First-principles data

- FeNiGe [P63/mmc], +0.8% biaxial strain in the (11-20) plane: DFT-LDA (remark: doubtful) strain energy per atom 1.255 meV per atom, mean in-plane stress (negative in compression) 2.118 GPa
- Hf2Mo2CN [Cmmm], (010) plane strained biaxially by +2%: MACE-MPA-0 (machine-learned potential) strain energy per atom 14.10 meV per atom, mean in-plane stress (negative in compression) 7.722 GPa
- Sb6STe8, sheet, +2.4% biaxial strain in its plane: GGA-PBEsol strain energy per atom 7.928 meV per atom, average in-plane stress σ2D (+ tensile, − compressive) 1.688 N/m
- Ag2Cd [I4/mmm], (001) plane strained biaxially by -0.75%: PET-OMAD-S (machine-learned potential) strain energy per atom 0.175 meV per atom, mean in-plane stress (negative in compression) -0.198 GPa
- ordered Sn0.25Si0.75O2 [Cmmm], +1.2% uniaxial deformation along [100]: GGA-PBEsol strain energy per atom 1.686 meV per atom, tension-positive uniaxial stress 5.436 GPa
- VSnS2Se2, nanosheet, uniaxial strain εyy = +0.75%, y in-plane and ⊥ shortest lattice vector: MACE-MPA-0 (machine-learned potential) strain energy per atom 0.331 meV per atom, in-plane uniaxial stress (+ tensile, − compressive) 0.361 N/m
- AuCuSn8 [C222], +1.6% uniaxial strain along [010]: vdW-DF-cx strain energy per atom 0.691 meV per atom, tension-positive uniaxial stress 0.561 GPa
- ordered Ta0.5Nb0.5As0.25P0.75 [Cm], (010) plane strained biaxially by -2.4%: optB88-vdW strain energy per atom 19.05 meV per atom, mean in-plane stress (negative in compression) -7.910 GPa
- MnFe2Ni3 [C2/m], -1% uniaxial deformation along [100]: MEAM (force field) strain energy per atom 0.701 meV per atom, tension-positive uniaxial stress -1.938 GPa
- Sn5Ge4Si [Cm], +3% uniaxial strain along [010]: GFN1-xTB (tight binding) strain energy per atom 4.385 meV per atom, tension-positive uniaxial stress 1.583 GPa
- ordered Sn0.5Ge0.5SSe [Pm], +1.6% uniaxial deformation along [001]: DFT-LDA strain energy per atom 1.995 meV per atom, tension-positive uniaxial stress 1.843 GPa
- ZrSnSe4, nanosheet, isotropic in-plane strain of +1.6%: PET-OMAD-S (machine-learned potential) strain energy per atom 4.374 meV per atom, average in-plane stress σ2D (+ tensile, − compressive) 1.019 N/m
- WMo [Cmmm], -4.5% biaxial strain in the (001) plane: EAM (force field) strain energy per atom 116.2 meV per atom, mean in-plane stress (negative in compression) -28.14 GPa
- ordered NbAs0.125P0.875 [C2], +1.5% equibiaxial strain in (001), other strain components zero: PET-MAD-S 1.6 (machine-learned potential) strain energy per atom 9.095 meV per atom, mean in-plane stress (negative in compression) 5.872 GPa
- Ga5AlP4As2 [Cm], (100) plane strained biaxially by -1.5%: GGA-PBEsol strain energy per atom 4.130 meV per atom, mean in-plane stress (negative in compression) -2.051 GPa
- layered Li2MnO3 [C2/m], +3% biaxial strain in the (001) plane, other dimensions held: MACE-MPA-0 (machine-learned potential) strain energy per atom 16.70 meV per atom, mean in-plane stress (negative in compression) 9.488 GPa
- Cu2InAlO4 [P-3m1], +1% biaxial strain in the (10-10) plane: GGA-PBEsol strain energy per atom 2.432 meV per atom, mean in-plane stress (negative in compression) 3.283 GPa
- BaGa2H2 [P-3m1], +3% uniaxial strain along [0001]: PET-MAD-S 1.6 (machine-learned potential) strain energy per atom 2.953 meV per atom, tension-positive uniaxial stress 1.797 GPa
- C (carbon), nanosheet, uniaxial strain εyy = +1.2%, y in-plane and ⊥ shortest lattice vector: SCAN strain energy per atom 3.769 meV per atom, in-plane uniaxial stress (+ tensile, − compressive) 4.229 N/m
- ordered W0.5Mo0.5Te2, nanosheet, isotropic in-plane strain of +0.8%: PET-MAD-S 1.6 (machine-learned potential) strain energy per atom 1.443 meV per atom, average in-plane stress σ2D (+ tensile, − compressive) 0.780 N/m
- Pb4SnS3Te2 [I4mm], -2% uniaxial deformation along [110]: DFT-LDA strain energy per atom 5.035 meV per atom, tension-positive uniaxial stress -2.918 GPa
- L10 CuNi, +3% strain along [100], no Poisson relaxation: GGA-PBEsol strain energy per atom 8.605 meV per atom, tension-positive uniaxial stress 8.059 GPa
- Cd2ZnSe3 [P3m1], +1.5% biaxial strain in the (11-20) plane, other dimensions held: Stillinger-Weber (force field) strain energy per atom 4.793 meV per atom, mean in-plane stress (negative in compression) 1.933 GPa
- ordered Cd0.4Zn0.6S0.6Se0.4 [R3m], -3% uniaxial deformation along [0001]: MACE-MPA-0+D3(BJ) (machine-learned potential) strain energy per atom 5.769 meV per atom, tension-positive uniaxial stress -2.590 GPa